First-principles data

We ran r2SCAN on InBi3O6 [R-3, #148] and found that its highest infrared-active longitudinal optical mode frequency is 607 cm⁻¹.

When CaAsF7 [P-1, #2] is calculated with r2SCAN, the highest infrared-active longitudinal optical mode frequency is 784 cm⁻¹.